DFT results

Fe4S3F5 in Cmcm
functional: DFT-PBEsol
remark: not the ground state
net magnetization: 1.24 Bohr magnetons per atom

MoSiC2 in P3m1, trigonal, (11-20) in-plane biaxial strain of +4.5%
functional: PET-MAD-S 1.6 (machine-learned potential)
elastic strain energy: 62.92 meV per atom
mean biaxial stress (tension positive): 19.03 GPa

Lu-Cu-Sn compound LuCuSn in P6_3mc, hexagonal, (10-10) in-plane biaxial strain of -0.8%
functional: PET-OMAD-S (machine-learned potential)
mean atomic volume: 19.8 Å^3/atom

magnesium cadmium tin oxide MgCd2SnO4 in Amm2, orthorhombic, uniaxial strain ε = -2% along [010]
functional: r2SCAN+D3(BJ)
me*: 0.35 m_e

hafnium zirconium niobium nitride HfZr2NbN4 in R3m, rhombohedral, uniaxial strain ε = +0.75% along [0001]
functional: DFT-PBEsol
mean transverse normal strain: -0.236 %

wurtzite MgO, same cell size and shape as ZnO
functional: TPSS
me*: 0.35 m_e

rubidium nitride RbN2 in I4/mmm, tetragonal, (100) in-plane biaxial strain of -0.75%
functional: PET-OMat-S (machine-learned potential)
remark: without LO-TO splitting
top zone-centre optical mode: 1949 1/cm

sodium strontium phosphide NaSrP in P-62m, hexagonal, (0001) in-plane biaxial strain of +0.5%
functional: PET-MAD-S 1.6 (machine-learned potential)
elastic strain energy: 0.327 meV per atom
mean biaxial stress (tension positive): 0.411 GPa

SnSiO4 in Pmma, orthorhombic, at 6 GPa
functional: GLLB-SC
computed energy band gap: 5.68 eV

ruthenium cobalt nickel silicide Ru6CoNiSi4 in Pm, monoclinic
functional: PET-OMat-S (machine-learned potential)
mean atomic volume: 12.7 Å^3/atom

rhombohedral BaTiO3, (0001) plane strained biaxially by +3%, remaining dimensions unchanged
functional: GLLB-SC
computed energy band gap: 4.64 eV
experiment: unstrained BaTiO3 (tetragonal, P4mm): band gap = 3.2 eV

Y2CoAl6Si4 in R-3m
functional: DFT-PBE
mean atomic volume: 18.9 Å^3/atom